First-principles data

Within DFT (r2SCAN), H_i at the Σ9(114)[1-10] STGB in bcc Mo (0.21 nm² of boundary per H atom, tensile test along the boundary normal at T = 0 K, in-plane lattice constants held fixed, 36-site bicrystal, shortest in-plane dimension 4.5 Å, boundary separation 14 Å) is found to have a mean lateral stress (at the highest normal stress, tension positive) of 14.2 GPa and a shear stress on the boundary plane (at the highest normal stress) of 0.2 GPa. Within DFT (r2SCAN), the Σ5 (310)[001] symmetric tilt grain boundary in fcc Ag (tensile test perpendicular to the GB plane at 0 K with fixed in-plane lattice parameters, 40-site bicrystal 4.1 Å wide at its narrowest, GBs 13 Å apart, E_cut = 450 eV) is found to have a mean lateral stress (at the highest normal stress, tension positive) of 7.5 GPa and a shear stress on the boundary plane (at the highest normal stress) of 0.0 GPa.